Calculated properties

With transition-state theory on optB88-vdW//r2SCAN+rVV10, we obtain for the reaction C4H10O3P* + H2 → BuPO3H2 + H* at a full inhibitor layer of butylphosphonic acid (bound by BuPO3H2 + OH* → PC4H10O3* + H2O; 3.3 per nm²) on amorphous HfO2 with 6.7 OH per nm² (1.19 nm² cell, gas at 10 Pa) (remark: r2SCAN+rVV10 missed its lab check on layers' densities and losses; one patch of a glass that a learned potential made; the loss may only thin the layer) a log10 of the net rate per site in s⁻¹ at 150 °C, for this reaction in the absence of competing ones of -35.1, a log10 of the net rate per site in s⁻¹ at 250 °C, for this reaction in the absence of competing ones of -26.3, a log10 of the net rate per site in s⁻¹ at 350 °C, for this reaction in the absence of competing ones of -20.4 and a log10 of the net rate per site in s⁻¹ at 450 °C, for this reaction in the absence of competing ones of -16.2.

Calculations on the reaction O-[C5H13O2Si]* + Hf(NMe2)4 → O-Hf(NMe2)3* + [C5H13O2Si]NMe2 (Hf(NMe2)4 = tetrakis(dimethylamido)hafnium) at a full inhibitor layer of trimethoxy(propyl)silane (bound by Si(nPr)(OMe)3 + H* → SiC5H13O2* + CH4O; 2.8 per nm²), less one molecule per cell, on a-SiO2 with a surface OH coverage of 4.1 per nm² (1.45 nm² cell, gas at 10 Pa) with transition-state theory on ωB97M-V//r2SCAN+rVV10 (remark: not checked against measurements; an unconfirmed saddle; one patch of a glass that a learned potential made; the slab has a lower form; with estimated vibrations) yield a log10 of the net rate per site in s⁻¹ at 150 °C, for this reaction in the absence of competing ones of -15.8, a log10 of the net rate per site in s⁻¹ at 250 °C, for this reaction in the absence of competing ones of -13.6 and a log10 of the net rate per site in s⁻¹ at 350 °C, for this reaction in the absence of competing ones of -12.1.

Calculations on the reaction Ru(tmm)(CO)3 → Ru(tmm)(CO)2* + CO* (Ru(tmm)(CO)3 = tricarbonyl(trimethylenemethane)ruthenium) at a full inhibitor layer of bis(dimethylamino)dimethylsilane (bound by SiMe2(NMe2)2 → SiC6H17N2* + ½ H2; 1.9 per nm²) on bare ruthenium(0001) (1.57 nm² cell, gas at 10 Pa) with transition-state theory on optB88-vdW//r2SCAN+rVV10 (remark: not checked against measurements; from a constrained structure, not a true saddle; the inhibitors move aside, over an unknown barrier; the top may be a constrained point on the way into the layer; with estimated vibrations) yield a log10 of the net rate per site in s⁻¹ at 150 °C, for this reaction in the absence of competing ones of -12.4, a log10 of the net rate per site in s⁻¹ at 250 °C, for this reaction in the absence of competing ones of -10.4 and a log10 of the net rate per site in s⁻¹ at 350 °C, for this reaction in the absence of competing ones of -8.9.

Calculations on the reaction [C5H9O2]* + Mo(CO)6 → [C5H9O2]Mo(CO)5* + CO at a full inhibitor layer of pivalic acid (bound by tBuCOOH + NH2* → C5H9O2* + NH3; 3.4 per nm²), less one molecule per cell, on a-Si3N4 with an areal density of 4.3 per nm² for NH2 and 4.3 per nm² for NH (1.16 nm² cell, gas at 10 Pa) with transition-state theory on ωB97M-V//r2SCAN+rVV10 (remark: not checked against measurements; its edge-sharing tetrahedra may be unusually reactive; one patch of a glass that a learned potential made; the slab has a lower form; with estimated vibrations) yield a log10 of the net rate per site in s⁻¹ at 150 °C, for this reaction in the absence of competing ones of -8.4, a log10 of the net rate per site in s⁻¹ at 250 °C, for this reaction in the absence of competing ones of -6.8 and a log10 of the net rate per site in s⁻¹ at 350 °C, for this reaction in the absence of competing ones of -5.7.

With transition-state theory on r2SCAN+rVV10, we obtain for the reaction HfCl4 → HfCl3* + Cl* at a full inhibitor layer of 1,2,4-triazole (bound by triazole → C2H2N3* + ½ H2; 5.4 per nm²), less one molecule per cell, on bare Cu(111) (1.48 nm² cell, gas at 10 Pa) (remark: not checked against measurements; the inhibitors move aside, over an unknown barrier; the product can fall back, so it assumes a further step that takes 1 s; with estimated vibrations) a log10 of the net rate per site in s⁻¹ at 150 °C, for this reaction in the absence of competing ones of -1.6, a log10 of the net rate per site in s⁻¹ at 250 °C, for this reaction in the absence of competing ones of -1.1 and a log10 of the net rate per site in s⁻¹ at 350 °C, for this reaction in the absence of competing ones of -0.8.

Calculations on the reaction RuCpEt(CO)2 → C9H9O2Ru* + H* (by C-H scission; RuCpEt(CO)2 = dicarbonyl(cyclopentadienyl)(ethyl)ruthenium) on bare tungsten(110) (1.13 nm² cell, gas at 10 Pa) with transition-state theory on rev-vdW-DF2//r2SCAN+rVV10 (remark: this method missed its lab check on sticking probabilities) yield a log10 of the net rate per site in s⁻¹ at 150 °C, for this reaction in the absence of competing ones of 4.2, a log10 of the net rate per site in s⁻¹ at 250 °C, for this reaction in the absence of competing ones of 4.2, a log10 of the net rate per site in s⁻¹ at 350 °C, for this reaction in the absence of competing ones of 4.1 and a log10 of the net rate per site in s⁻¹ at 450 °C, for this reaction in the absence of competing ones of 4.1.